First-principles data

[DFT (r2SCAN)] (100)-oriented AcOBr surface [P4/nmm], d_slab = 4.3 Å: E_surf = 0.50 J/m^2
[PET-OMat-S (machine-learned potential)] Ti4AlGeN2 [P-6m2], (11-20) surface, 6.0 Å film: E_surf = 2.02 J/m^2
[r2SCAN+rVV10] (110)-oriented Sc3CoIn2 surface [P4/mmm], d_slab = 9.0 Å: E_surf = 1.50 J/m^2
[DFT (PBEsol)] HfGe [Fm-3m], (001) surface, 21.5 Å film: E_surf = 1.06 J/m^2
[PET-OMat-S (machine-learned potential)] (11-20)-oriented MgCrF6 surface [P312], d_slab = 4.8 Å: E_surf = 0.28 J/m^2
[MACE-MPA-0 (machine-learned potential)] (100)-oriented Fe2Ni5 surface [C2/c], d_slab = 10.9 Å: E_surf = 2.55 J/m^2
[hybrid DFT (HSE06)] (110)-oriented Nb6CP2 surface [C2/m], d_slab = 6.3 Å (remark: doubtful: it includes the strain energy of another functional's geometry): E_surf = 2.81 J/m^2
[hybrid DFT (HSE06)] (010)-oriented Hf2CoSn surface [P2_1/m], d_slab = 5.4 Å (remark: doubtful: it includes the strain energy of another functional's geometry): E_surf = 1.78 J/m^2
[MACE-MPA-0 (machine-learned potential)] (100)-oriented Ca2Pd3 surface [P4/mbm], d_slab = 7.0 Å: E_surf = 0.85 J/m^2
[hybrid DFT (HSE06)] (10-10)-oriented Sc3GaO surface [P6_3/mmc], d_slab = 15.8 Å (remark: doubtful: it includes the strain energy of another functional's geometry): E_surf = 1.28 J/m^2
[r2SCAN+rVV10] (110)-oriented TaRuO4 surface [I4_1md], d_slab = 9.6 Å: E_surf = 1.80 J/m^2
[PET-OMat-S (machine-learned potential)] (100)-oriented In5Al surface [Cmmm], d_slab = 10.1 Å (remark: doubtful: this method may have relaxed the cell to another structure than the given one): E_surf = 0.29 J/m^2
[DFT-LDA] (101)-oriented TaRh surface [P4/mmm], d_slab = 9.1 Å (remark: doubtful: it includes the strain energy of another functional's geometry): E_surf = 2.83 J/m^2
[HISS] (010)-oriented Ti6MoCo5 surface [Cmmm], d_slab = 18.8 Å (remark: doubtful: it includes the strain energy of another functional's geometry): E_surf = 2.14 J/m^2
[hybrid DFT (HSE06)] Nb2GaC [R-3m], (11-20) surface, 6.2 Å film (remark: doubtful: it includes the strain energy of another functional's geometry): E_surf = 2.53 J/m^2
[DFT (r2SCAN)] (110)-oriented CdZn2O3 surface [I4/mmm], d_slab = 9.0 Å: E_surf = 0.59 J/m^2